{"formula": "amorphous GaZnO_x (Ga/Zn = 1/2)", "case": "O atom (of those within 4 Å) whose 1s level changes most at an O vacancy (charge 0)", "xc": "HSE06 ΔSCF on r2SCAN geometries", "remark": "not checked against measurements; a learned potential made the glass; some sites include a lasting rearrangement of the glass", "site-averaged O 1s CLS (7 sites, site BE minus mean O BE in the defect-free film) [eV]": -0.03, "lowest of 7 site-resolved oxygen 1s binding-energy shifts, with the oxygen mean in the defect-free film taken as zero [eV]": -0.97, "highest O 1s core-level shift among 7 sites, relative to the mean O 1s binding energy of the defect-free film [eV]": 1.14, "1σ spread of the O 1s core-level binding-energy shift over 7 sites [eV]": 0.74}
{"formula": "amorphous InGaZnO_x (In/Ga/Zn molar ratio 4/2/3)", "case": "O atom (neighbours Zn at 1.94 Å (which has 4 O), Ga at 1.99 Å (5 O), In at 2.06 Å (5 O); 2.38 Å from the defect) at an O vacancy holding one H (charge -1; as H on metal; the missing O was bonded to 3 In and 1 Zn; nearest metals In at 2.2 Å, In at 2.2 Å, Zn at 2.3 Å, In at 2.3 Å and Ga at 3.2 Å)", "xc": "HSE06 ΔSCF on r2SCAN geometries", "remark": "not checked against measurements; a learned potential made the glass; it may ionize in a larger cell; metals trap two of the electrons, and in HSE06 such forms are almost never as stable as charge +1; without the cell's charged background, about 0.2 eV higher per unit of positive charge", "ΔEB(O 1s) with respect to the pristine-film O average [eV]": -0.81}
{"formula": "amorphous InGaZnO4 capped with amorphous HfO2", "case": "O atom (bonded to 1 Ga at 1.97 Å and 2 In at 2.12 to 2.17 Å; 2.0 Å into the amorphous InGaZnO4 from the interface) in a stack", "xc": "r2SCAN ΔSCF on HSE06 geometries", "remark": "atoms' shifts narrowly missed their lab check; one small model of the interface", "O 1s chemical shift from the average binding energy in the bulk-like region of the amorphous InGaZnO4 [eV]": -0.08}
{"formula": "zircon-type hafnium orthosilicate", "case": "vacancy on the O sublattice (VO), charge 0, atom: O with 1 Si at 1.65 Å and 2 Hf at 2.12 to 2.22 Å, 2.4 Å from the defect", "xc": "r2SCAN ΔSCF", "remark": "such values missed their lab check", "O 1s XPS chemical shift relative to the defect-free host [eV]": 0.20, "initial-state term of ΔEB(O 1s) (defective minus perfect crystal) [eV]": 0.30, "ΔEB(O 1s) due to final-state effects (vs. the pristine host) [eV]": -0.10}
{"formula": "amorphous Ga2O3", "case": "O atom (neighbours Ga at 1.92 Å (which has 4 O), Ga at 1.99 Å (5 O), Ga at 2.02 Å (5 O); 2.51 Å from the defect) at interstitial H (charge -1; as H on metal; nearest metals Ga at 1.7 Å, Ga at 1.8 Å, Ga at 2.6 Å, Ga at 3.2 Å and Ga at 3.4 Å)", "xc": "LAK ΔSCF on r2SCAN geometries", "remark": "not checked against measurements; a learned potential made the glass; usually not the lowest form at this charge; without the cell's charged background, about 0.2 eV higher per unit of positive charge", "ΔEB(O 1s) with respect to the pristine-film O average [eV]": -1.40}
{"formula": "a-InGaZnO4 (cooling rate 3 K/ps)", "case": "O atom (of a hydroxyl; neighbours Ga at 2.00 Å (which has 5 O), In at 2.17 Å (6 O); H at 0.987 Å; 0.99 Å from the defect) at interstitial H (charge -1; as a hydroxyl; nearest metals Ga at 2.4 Å, In at 2.5 Å, In at 2.8 Å, In at 3.2 Å and Zn at 3.3 Å)", "xc": "HSE06 ΔSCF on r2SCAN geometries", "remark": "a learned potential made the glass; it may ionize in a larger cell; metals trap two of the electrons, and in HSE06 such forms are almost never as stable as charge +1; includes a lasting rearrangement of the glass; without the cell's charged background, about 0.2 eV higher per unit of positive charge", "ΔEB(O 1s) with respect to the pristine-film O average [eV]": 0.74}
{"formula": "dried a-SiO2 with strained, exposed Si atoms and 1.4 free OH groups per nm²", "case": "O atom (in C3H7O; bonded to C, and to Si of the surface; accepting an H bond from O) of reacted iPrOH (split into C3H7O (on Si) and H (on O)), surface coverage 0.69 nm⁻²", "xc": "PBEsol ΔSCF on r2SCAN+rVV10 geometries", "remark": "not checked against measurements; one small patch, and a learned potential made the glass; the surface is metastable, as it has a lower form; other products may be lower", "core-level O 1s binding-energy shift (relative to O bonded to H and C in gaseous iPrOH) [eV]": -0.25}
{"formula": "amorphous Al2O3 capacitor with TaN(001) electrodes and 4.8 excess O atoms per nm²", "case": "O atom (bonded to 2 Al at 1.74 to 1.79 Å and 1 Ta at 2.09 Å; 1.9 Å into the amorphous Al2O3 from the electrode's outer plane) in a stack", "xc": "PBEsol ΔSCF on r2SCAN geometries", "remark": "atoms' shifts narrowly missed their lab check; one small model of the interface; the stack has a lower, rebuilt form; the shift's zero is unsure by a few tenths of an eV", "ΔEB(O 1s) relative to the a-Al2O3 average taken 3–5.5 Å from the metal electrode [eV]": -0.40, "O 1s binding energy shift due to initial-state effects, relative to the mean over O atoms in the amorphous Al2O3 lying 3 to 5.5 Å from the metal [eV]": 0.15, "screening contribution to the O 1s binding energy shift relative to the average at 3–5.5 Å from the metal in amorphous Al2O3 [eV]": -0.55}
{"formula": "bare hexagonal La2O3(0001)", "case": "surface O atom (bonded to 6 La; 2.0 Å below the adsorbate-free surface's top heavy atom) beside the adsorbed product of the step MoO2Cl2 → MoO2Cl* + Cl*, coverage 0.83 per nm²", "xc": "r2SCAN ΔSCF on r2SCAN+rVV10 geometries", "remark": "its lab check passed, but had no case like this; the substrate's O line converged slowly; the product may have lower forms; a little less sure, as it converged slowly", "O 1s core-level shift with respect to the substrate line [eV]": -0.35, "O 1s XPS shift due to final-state effects, measured from the substrate's own peak [eV]": -0.22}
{"formula": "SiO2 film on a relaxed Si0.5Ge0.5(001) substrate", "case": "O atom (bonded to 2 Si at 1.61 to 1.69 Å with an angle of 117°; 3.0 Å from the defect's centre; 0.4 Å into the amorphous SiO2 from the interface) at a Ge dangling bond (backed by two Si and one Ge) (charge -1; 1.0 Å into the Si0.5Ge0.5 from the interface) in a stack", "xc": "r2SCAN ΔSCF on HSE06 geometries", "remark": "atoms' shifts narrowly missed their lab check; one small model of the interface; the alloy is an ordered stand-in", "ΔEB(O 1s) referenced to the average line position inside the a-SiO2 layer without the defect [eV]": -1.91}
{"formula": "amorphous Al2O3 on bixbyite In2O3(001)", "case": "O atom (bonded to 1 Al at 1.73 Å and 2 In at 2.16 to 2.23 Å; 0.2 Å into the amorphous Al2O3 from the interface) in a stack", "xc": "PBEsol ΔSCF on HSE06 geometries", "remark": "atoms' shifts narrowly missed their lab check; one small model of the interface; includes this model's interface dipole", "core-level O 1s binding-energy shift (relative to the mean line inside the bixbyite In2O3) [eV]": -0.21, "initial-state part of the O 1s shift (relative to the mean line inside the bixbyite In2O3) [eV]": -0.79, "final-state (screening) part of the O 1s shift (relative to the mean line inside the bixbyite In2O3) [eV]": 0.58}
{"formula": "amorphous InGaZnO_x (In/Ga/Zn molar ratio 5/1/6)", "case": "O atom (neighbours Zn at 1.93 Å (which has 4 O), Zn at 1.96 Å (4 O), In at 2.09 Å (6 O)), undefected host, quenched structure no. 3", "xc": "LAK ΔSCF on r2SCAN geometries", "remark": "not checked against measurements; a learned potential made the glass", "ΔEB(O 1s) with respect to the pristine-film O average [eV]": -0.74}
{"formula": "amorphous In-Zn oxide (In:Zn = 2:1)", "case": "O atom (neighbours Zn at 2.05 Å (which has 4 O), In at 2.10 Å (5 O), In at 2.30 Å (6 O), In at 2.35 Å (6 O); 3.59 Å from the defect) at interstitial H (charge -1; as H on metal; nearest metals Zn at 1.6 Å, Zn at 1.7 Å, In at 3.0 Å, Zn at 3.3 Å and In at 3.4 Å)", "xc": "HSE06 ΔSCF on r2SCAN geometries", "remark": "not checked against measurements; a learned potential made the glass; usually not the lowest form at this charge; without the cell's charged background, about 0.2 eV higher per unit of positive charge", "ΔEB(O 1s) with respect to the pristine-film O average [eV]": 0.08}
{"formula": "TiN(111)/o-Hf0.5Zr0.5O2/TiN(111) capacitor with 5.6 excess O atoms/nm²", "case": "O atom (bonded to 1 Hf at 2.04 Å and 3 Ti at 2.13 to 2.14 Å; 1.2 Å outside the electrode's outer plane that the polarization points towards) in a stack", "xc": "LAK ΔSCF on r2SCAN geometries", "remark": "atoms' shifts narrowly missed their lab check; one small model of the interface; the oxide has a head-to-head domain wall; the shift's zero is unsure by a few tenths of an eV", "ΔBE(O 1s) vs. the o-Hf0.5Zr0.5O2 mean at 3–5.5 Å from the metal [eV]": -0.34}
{"formula": "HfO2/SiO2 on Si(001) (model 2)", "case": "mean line of the regular O atoms inside the amorphous HfO2 in a stack", "xc": "PBEsol ΔSCF on HSE06 geometries", "remark": "one small model of the interface; includes this model's interface dipole", "O 1s XPS chemical shift referenced to the mean line in the interior of the amorphous SiO2 above the channel [eV]": -1.64}
{"formula": "amorphous InGaZnO_x (In/Ga/Zn molar ratio 1/2/1)", "case": "O atom (neighbours Ga at 1.89 Å (which has 4 O), In at 2.14 Å (6 O), In at 2.18 Å (5 O), In at 2.47 Å (6 O)), undefected host, quenched structure no. 4", "xc": "HSE06 ΔSCF on r2SCAN geometries", "remark": "not checked against measurements; a learned potential made the glass", "ΔEB(O 1s) with respect to the pristine-film O average [eV]": 0.25}